Relaxed structures from a DFT study of the reaction O-BMe2* + NH3 → O-BMe(NH2)* + CH4 (co-reactant's ligand exchange; following O-H* + BMe3 → O-BMe2* + CH4; the grafted B is bonded to one O of the surface) on α-cristobalite SiO2(101) with 4.9 single silanols per nm²

They can include metastable forms, forms that only their symmetry keeps from distorting, and reference structures, such as a clean host or a free molecule. Many lattices were held, and may come from another functional. Learned potentials proposed many of the starting structures, and made any amorphous part.

A slab (1 B, 2 C, 24 H, 1 N, 64 O and 32 Si atoms), relaxed in r2SCAN+rVV10 with the first 40 atoms held:
124
Lattice="12.8567 0 0 -2.0524 12.6918 0 0 0 25" pbc="T T F"
H 7.08 2.814 6
H 3.353 5.987 6
H -0.375 9.16 6
H 8.755 12.333 6
H 1.73 0.184 6.474
H 10.859 3.357 6.474
H 7.132 6.53 6.474
H 3.405 9.703 6.474
O 5.86 1.102 7.332
O 2.133 4.275 7.332
O 11.262 7.448 7.332
O 7.535 10.621 7.332
Si 6.589 2.542 7.355
Si 2.862 5.715 7.355
Si -0.866 8.888 7.355
Si 8.264 12.061 7.355
Si 2.254 0.295 7.843
O 9.267 0.518 7.774
Si 11.383 3.467 7.843
O 5.539 3.691 7.774
Si 7.656 6.64 7.843
O 1.812 6.864 7.774
Si 3.929 9.813 7.843
O 10.941 10.037 7.774
O 0 2.816 7.898
O 9.129 5.989 7.898
O 5.402 9.162 7.898
O 1.675 12.335 7.898
Si 5.232 0.017 8.345
O 2.383 1.84 8.29
Si 1.505 3.19 8.345
O 11.512 5.013 8.29
Si 10.634 6.363 8.345
O 7.785 8.186 8.29
Si 6.907 9.536 8.345
O 4.058 11.358 8.29
O 7.806 2.577 8.414
O 4.078 5.75 8.414
O 0.351 8.923 8.414
O 9.481 12.096 8.414
Si 9.102 1.719 8.848
O 10.409 2.671 8.867
Si 5.38 4.893 8.856
O 6.683 5.848 8.866
Si 1.651 8.069 8.861
O 2.958 9.018 8.864
Si 10.774 11.237 8.851
O -0.775 12.19 8.868
O 5.292 0.641 9.828
O 1.525 3.787 9.847
O 10.667 7.003 9.824
O 6.943 10.181 9.82
O 8.871 1.145 10.338
O 10.518 10.669 10.341
O 5.197 4.339 10.365
O 1.46 7.539 10.378
O 9.241 5.296 11.218
O 5.492 8.485 11.204
O 1.724 11.678 11.192
Si 4.595 0.38 11.256
O 0.055 2.161 11.318
Si 0.888 3.553 11.309
Si 9.999 6.729 11.26
Si 6.268 9.908 11.251
O 3.6 1.622 11.543
O -0.1 4.788 11.639
O 8.954 7.913 11.599
O 5.233 11.099 11.59
Si 9.371 1.325 11.864
Si 5.67 4.541 11.903
Si 1.917 7.767 11.921
Si 11.032 10.827 11.867
O 10.834 0.671 12.039
O -0.352 10.199 12.002
O 7.15 3.945 12.144
O 3.393 7.154 12.16
O 9.511 2.882 12.275
O 5.755 6.103 12.311
O 2.017 9.323 12.342
O -1.71 12.383 12.305
O 5.738 0.367 12.408
Si 12.361 1.069 12.38
O 2.053 3.537 12.433
Si 8.708 4.28 12.371
O 11.152 6.756 12.393
Si 4.946 7.497 12.377
O 7.423 9.922 12.383
Si 1.15 10.697 12.364
Si 3.403 2.693 12.745
Si 8.729 9.039 12.743
Si 5.024 12.217 12.742
O 8.325 0.55 12.824
O 4.634 3.735 12.847
Si -0.367 5.924 12.763
O 10.008 10.024 12.837
O 0.878 6.948 12.857
O 1.24 11.549 13.714
O 8.955 4.982 13.825
O 5.189 8.246 13.812
O 12.531 1.752 13.852
H 3.012 0.933 13.965
O 3.274 1.856 14.137
H 9.868 4.951 14.147
H 6.098 8.206 14.147
O -0.723 5.211 14.187
O 8.363 8.313 14.156
H 4.905 10.505 14.166
O 4.83 11.471 14.184
H 8.698 7.418 14.289
H -0.273 4.382 14.386
H -0.151 1.158 14.588
H 0.758 9.051 15.133
H 2.481 9.398 15.149
B 1.165 11.256 15.175
H 3.286 11.926 15.285
H -1.061 11.301 15.36
C 1.512 9.734 15.543
H 1.704 0.21 15.616
H 4.304 0.491 15.552
N 2.407 12.192 15.747
C -0.206 11.828 15.803
H 1.522 9.559 16.626
H 2.524 12.081 16.749
H -0.277 11.681 16.887

A slab (1 B, 2 C, 24 H, 1 N, 64 O and 32 Si atoms), relaxed in r2SCAN+rVV10 with the first 40 atoms held:
124
Lattice="12.8567 0 0 -2.0524 12.6918 0 0 0 25" pbc="T T F"
H 7.08 2.814 6
H 3.353 5.987 6
H -0.375 9.16 6
H 8.755 12.333 6
H 1.73 0.184 6.474
H 10.859 3.357 6.474
H 7.132 6.53 6.474
H 3.405 9.703 6.474
O 5.86 1.102 7.332
O 2.133 4.275 7.332
O 11.262 7.448 7.332
O 7.535 10.621 7.332
Si 6.589 2.542 7.355
Si 2.862 5.715 7.355
Si -0.866 8.888 7.355
Si 8.264 12.061 7.355
Si 2.254 0.294 7.843
O 9.266 0.518 7.774
Si 11.383 3.467 7.843
O 5.539 3.691 7.774
Si 7.656 6.64 7.843
O 1.812 6.864 7.774
Si 3.929 9.813 7.843
O 10.942 10.037 7.774
O 0 2.816 7.898
O 9.129 5.989 7.898
O 5.402 9.162 7.898
O 1.675 12.335 7.898
Si 5.232 0.017 8.345
O 2.383 1.84 8.29
Si 1.505 3.19 8.345
O 11.512 5.013 8.29
Si 10.634 6.363 8.345
O 7.785 8.186 8.29
Si 6.907 9.536 8.345
O 4.058 11.358 8.29
O 7.806 2.577 8.414
O 4.078 5.75 8.414
O 0.351 8.923 8.414
O 9.48 12.096 8.414
Si 9.11 1.722 8.846
O 10.409 2.679 8.865
Si 5.378 4.891 8.855
O 6.679 5.85 8.866
Si 1.65 8.067 8.854
O 2.958 9.016 8.868
Si 10.777 11.238 8.851
O -0.773 12.189 8.868
O 5.274 0.633 9.837
O 1.54 3.841 9.819
O 10.665 7.014 9.82
O 6.902 10.159 9.838
O 8.949 1.137 10.343
O 5.193 4.303 10.35
O 10.533 10.665 10.34
O 1.436 7.507 10.355
O 0.135 2.129 11.22
O 9.175 5.364 11.209
O 1.785 11.633 11.238
Si 4.607 0.362 11.281
Si 0.887 3.564 11.262
Si 9.987 6.765 11.256
O 5.485 8.519 11.327
Si 6.27 9.936 11.304
O 3.583 1.571 11.604
O -0.157 4.747 11.606
O 8.981 7.976 11.605
O 5.269 11.154 11.664
Si 9.456 1.39 11.858
Si 5.67 4.498 11.888
Si 1.913 7.684 11.891
Si 11.078 10.838 11.856
O -0.315 10.183 11.977
O 10.913 0.761 12.134
O 7.153 3.904 12.13
O 3.387 7.06 12.098
O 9.57 2.96 12.206
Si 8.695 4.311 12.35
O 5.767 6.065 12.267
O -1.632 12.398 12.256
O 5.761 0.397 12.423
Si 12.472 1.099 12.368
O 2.054 3.591 12.38
O 11.145 6.746 12.386
Si 4.923 7.434 12.399
O 2.031 9.229 12.352
O 7.454 9.973 12.407
Si 1.192 10.63 12.38
Si 3.357 2.698 12.747
Si -0.396 5.876 12.745
O 8.392 0.643 12.819
O 4.636 3.689 12.835
O 0.878 6.867 12.836
Si 8.765 9.093 12.76
O 10.047 10.073 12.845
Si 5.083 12.323 12.77
O -0.142 1.789 13.826
O 8.931 4.981 13.818
O 1.351 11.376 13.782
O 5.039 8.041 13.907
H 0.774 1.76 14.146
H 9.845 4.95 14.14
O 2.983 1.985 14.161
O -0.757 5.153 14.161
H 5.937 8.171 14.239
O 8.409 8.38 14.18
H 3.329 1.096 14.328
H -0.387 4.275 14.314
O 4.943 11.697 14.277
H 8.793 7.514 14.353
H 2.796 9.202 14.64
H 0.147 8.91 14.661
H 5.757 11.713 14.789
H 3.528 10.606 15.05
B 1.305 10.811 15.165
N 2.741 9.99 15.285
H -0.855 10.225 15.261
C 0.122 9.743 15.377
H 2.224 12.678 16.076
H 2.884 9.627 16.223
C 1.372 12.002 16.241
H 0.462 12.612 16.201
H 0.13 9.298 16.38
H 1.446 11.644 17.275

A slab (1 B, 2 C, 21 H, 64 O and 32 Si atoms), relaxed in r2SCAN+rVV10 with the first 40 atoms held:
120
Lattice="12.8567 0 0 -2.0524 12.6918 0 0 0 25" pbc="T T F"
H 7.08 2.814 6
H 3.353 5.987 6
H -0.375 9.16 6
H 8.755 12.333 6
H 1.73 0.184 6.474
H 10.859 3.357 6.474
H 7.132 6.53 6.474
H 3.405 9.703 6.474
O 5.86 1.102 7.332
O 2.133 4.275 7.332
O 11.262 7.448 7.332
O 7.535 10.621 7.332
Si 6.589 2.542 7.355
Si 2.862 5.715 7.355
Si -0.866 8.888 7.355
Si 8.264 12.061 7.355
Si 2.254 0.294 7.843
O 9.266 0.518 7.774
Si 11.383 3.467 7.843
O 5.539 3.691 7.774
Si 7.656 6.64 7.843
O 1.812 6.864 7.774
Si 3.929 9.813 7.843
O 10.942 10.037 7.774
O 0 2.816 7.898
O 9.129 5.989 7.898
O 5.402 9.162 7.898
O 1.675 12.335 7.898
Si 5.232 0.017 8.345
O 2.383 1.84 8.29
Si 1.505 3.19 8.345
O 11.512 5.013 8.29
Si 10.634 6.363 8.345
O 7.785 8.186 8.29
Si 6.907 9.536 8.345
O 4.058 11.358 8.29
O 7.806 2.577 8.414
O 4.078 5.75 8.414
O 0.351 8.923 8.414
O 9.48 12.096 8.414
Si 9.108 1.72 8.854
O 10.409 2.677 8.866
Si 5.379 4.893 8.854
O 6.681 5.848 8.866
Si 1.651 8.065 8.853
O 2.953 9.021 8.867
Si 10.776 11.238 8.851
O -0.773 12.189 8.868
O 5.246 0.635 9.839
O 1.525 3.833 9.822
O 10.663 7.011 9.82
O 6.933 10.179 9.822
O 10.542 10.661 10.341
O 8.927 1.152 10.355
O 5.189 4.331 10.358
O 1.46 7.485 10.351
O 0.089 2.15 11.239
O 9.199 5.338 11.216
O 5.45 8.523 11.22
Si 4.588 0.406 11.295
Si 0.854 3.579 11.262
Si 9.979 6.757 11.253
Si 6.247 9.936 11.255
O 1.711 11.702 11.272
O 3.594 1.636 11.63
O -0.175 4.78 11.595
O 8.953 7.958 11.582
O 5.237 11.149 11.583
Si 9.394 1.366 11.893
Si 5.663 4.551 11.894
Si 1.92 7.7 11.89
Si 11.031 10.849 11.873
O 7.134 3.941 12.145
O -0.359 10.207 12.06
O 10.867 0.76 12.152
O 3.395 7.103 12.152
O 9.509 2.933 12.272
O 5.777 6.118 12.272
O 2.024 9.267 12.266
O -1.684 12.41 12.266
O 5.745 0.402 12.427
Si 12.421 1.114 12.382
O 2.016 3.618 12.386
Si 8.683 4.314 12.371
O 11.134 6.776 12.388
Si 4.941 7.494 12.372
O 7.401 9.94 12.39
Si 1.167 10.632 12.361
Si -0.404 5.906 12.739
Si 8.718 9.069 12.74
O 8.333 0.588 12.828
Si 3.343 2.772 12.76
O 4.612 3.772 12.845
O 0.868 6.904 12.83
O 9.989 10.066 12.835
Si 5.035 12.247 12.764
O -0.184 1.799 13.841
O 8.917 5.027 13.822
O 5.17 8.206 13.826
O 1.337 11.342 13.808
O 8.366 8.326 14.147
H 0.731 1.774 14.158
O 2.963 2.1 14.193
H 9.824 4.979 14.161
O -0.759 5.188 14.158
H 6.077 8.167 14.164
H 4.993 10.554 14.22
O 4.833 11.506 14.19
H -0.372 4.321 14.329
H 8.701 7.428 14.268
H 3.495 1.368 14.526
H 1.242 8.802 14.937
B 1.764 10.981 15.07
H 2.943 9.15 15.168
C 1.932 9.474 15.456
H 4.796 0.195 15.59
C 2.05 12.173 16.052
H 3.171 0.017 16.277
H 1.851 9.303 16.532
H 2.487 11.873 17.006

A slab (1 B, 1 C, 20 H, 1 N, 64 O and 32 Si atoms), relaxed in r2SCAN+rVV10 with the first 40 atoms held:
119
Lattice="12.8567 0 0 -2.0524 12.6918 0 0 0 25" pbc="T T F"
H 7.08 2.814 6
H 3.353 5.987 6
H -0.375 9.16 6
H 8.755 12.333 6
H 1.73 0.184 6.474
H 10.859 3.357 6.474
H 7.132 6.53 6.474
H 3.405 9.703 6.474
O 5.86 1.102 7.332
O 2.133 4.275 7.332
O 11.262 7.448 7.332
O 7.535 10.621 7.332
Si 6.589 2.542 7.355
Si 2.862 5.715 7.355
Si -0.866 8.888 7.355
Si 8.264 12.061 7.355
Si 2.254 0.295 7.843
O 9.267 0.518 7.774
Si 11.383 3.467 7.843
O 5.539 3.691 7.774
Si 7.656 6.64 7.843
O 1.812 6.864 7.774
Si 3.929 9.813 7.843
O 10.941 10.037 7.774
O 0 2.816 7.898
O 9.129 5.989 7.898
O 5.402 9.162 7.898
O 1.675 12.335 7.898
Si 5.232 0.017 8.345
O 2.383 1.84 8.29
Si 1.505 3.19 8.345
O 11.512 5.013 8.29
Si 10.634 6.363 8.345
O 7.785 8.186 8.29
Si 6.907 9.536 8.345
O 4.058 11.358 8.29
O 7.806 2.577 8.414
O 4.078 5.75 8.414
O 0.351 8.923 8.414
O 9.481 12.096 8.414
Si 9.109 1.72 8.853
O 10.409 2.677 8.864
Si 5.379 4.893 8.854
O 6.681 5.848 8.865
Si 1.65 8.063 8.851
O 2.952 9.021 8.867
Si 10.777 11.238 8.851
O -0.772 12.189 8.867
O 5.232 0.637 9.84
O 1.533 3.842 9.816
O 10.673 7.013 9.818
O 6.921 10.18 9.825
O 1.451 7.462 10.338
O 10.545 10.668 10.345
O 8.94 1.153 10.357
O 5.191 4.328 10.358
O 0.132 2.129 11.223
O 9.209 5.335 11.204
O 5.462 8.512 11.226
Si 4.595 0.403 11.305
Si 0.873 3.571 11.256
Si 9.994 6.752 11.251
Si 6.258 9.925 11.269
O 1.733 11.689 11.294
O -0.18 4.751 11.593
O 8.97 7.952 11.584
O 5.246 11.129 11.633
O 3.592 1.618 11.67
Si 9.42 1.374 11.891
Si 5.674 4.543 11.891
Si 1.926 7.665 11.873
Si 11.046 10.843 11.873
O -0.345 10.195 12.048
O 10.895 0.77 12.15
O 7.148 3.931 12.13
O 3.404 7.064 12.111
O 2.036 9.23 12.241
O 9.532 2.941 12.272
O 5.795 6.109 12.273
O -1.662 12.401 12.283
O 5.774 0.415 12.413
Si 12.451 1.113 12.377
O 2.036 3.628 12.373
Si 8.693 4.315 12.361
O 11.148 6.759 12.386
Si 4.94 7.476 12.366
O 7.423 9.927 12.391
Si 1.188 10.595 12.361
Si -0.396 5.88 12.738
Si 8.738 9.058 12.747
O 8.363 0.597 12.83
Si 3.351 2.775 12.785
O 4.631 3.762 12.849
O 0.882 6.868 12.822
O 10.008 10.061 12.839
Si 5.06 12.267 12.776
O -0.146 1.821 13.826
O 8.918 5.037 13.81
O 5.122 8.186 13.824
O 1.436 11.186 13.827
H 0.782 1.851 14.111
O 2.948 2.151 14.224
H 9.822 4.988 14.155
O -0.75 5.157 14.155
H 8.689 7.392 14.24
H 6.024 8.191 14.175
O 8.408 8.313 14.156
O 4.876 11.596 14.245
H -0.404 4.266 14.291
H 4.775 10.637 14.274
H 3.494 1.463 14.668
B 1.067 11.787 15.001
H -0.991 10.923 15.068
H 3.03 12.496 15.292
C -0.373 11.644 15.608
H -0.904 12.603 15.59
N 2.068 12.607 15.595
H 4.036 0.228 16.55
H -0.34 11.338 16.658
